DFT results

Task: estimate the SevenNet-0 (machine-learned potential) result for SnSi$_{4}$C$_{3}$Ge$_{2}$ in R3m.
Answer: softest optical mode frequency at q = 0 (negative if unstable) 49.79 cm-1

Task: estimate the MACE-MPA-0 (machine-learned potential) result for TiVSi$_{4}$ in P2/c.
Answer: softest optical mode frequency at q = 0 (negative if unstable) 187.9 cm-1

Task: estimate the SevenNet-l3i5+D3(BJ) (machine-learned potential) result for MnBi$_{2}$Se$_{2}$Te$_{2}$ in R$\bar{3}$m.
Answer: softest optical mode frequency at q = 0 (negative if unstable) 30.97 cm-1

Task: estimate the PET-OMAD-S (machine-learned potential) result for CdHgZn2S4 in P3m1.
Answer: softest optical mode frequency at q = 0 (negative if unstable) 29.70 cm-1

Q: What does GGA-PBEsol give for FeTi$_{2}$P$_{2}$Cl$_{2}$ in Cm (remark: doubtful)?
A: The softest optical mode frequency at q = 0 (negative if unstable) is 119.7 cm-1.

Task: estimate the GGA-PBE result for TaNb$_{2}$CN$_{2}$ in Imm2.
Answer: softest optical mode frequency at q = 0 (negative if unstable) 98.55 cm-1

Task: estimate the GGA-PBEsol result for Bi$_{2}$Sb$_{2}$S$_{3}$Te$_{3}$ in Cm.
Answer: softest optical mode frequency at q = 0 (negative if unstable) -26.78 cm-1

Q: What does PET-OMat-S (machine-learned potential) give for MnHgTe$_{2}$ in R3m (remark: not the ground state)?
A: The softest optical mode frequency at q = 0 (negative if unstable) is 27.42 cm-1.

Task: estimate the LDA result for WMo$_{2}$Si$_{6}$ in C222.
Answer: softest optical mode frequency at q = 0 (negative if unstable) 171.2 cm-1

Q: What does PET-MAD-S 1.6 (machine-learned potential) give for GaBNSb in P3m1?
A: The softest optical mode frequency at q = 0 (negative if unstable) is 90.36 cm-1.

Task: estimate the PET-MAD-S 1.6 (machine-learned potential) result for TiPdSi$_{2}$ in Pmn2$_{1}$.
Answer: softest optical mode frequency at q = 0 (negative if unstable) 82.58 cm-1

Q: What does GGA-PBEsol give for NbMo$_{5}$ in Cmmm?
A: The softest optical mode frequency at q = 0 (negative if unstable) is 75.43 cm-1.

Q: What does PBE+D4 give for Bi$_{2}$Sb$_{2}$Se$_{3}$Te$_{3}$ in Pm?
A: The softest optical mode frequency at q = 0 (negative if unstable) is 37.04 cm-1.

Q: What does MACE-MPA-0+D3(BJ) (machine-learned potential) give for YScIn$_{2}$N$_{4}$ in C2/m?
A: The softest optical mode frequency at q = 0 (negative if unstable) is 102.1 cm-1.

Q: What does PET-OMAD-S (machine-learned potential) give for InAlNSb in R3m?
A: The softest optical mode frequency at q = 0 (negative if unstable) is 70.96 cm-1.

Q: What does GGA-PBEsol give for Pt3Ag2 in C2/m?
A: The softest optical mode frequency at q = 0 (negative if unstable) is 96.32 cm-1.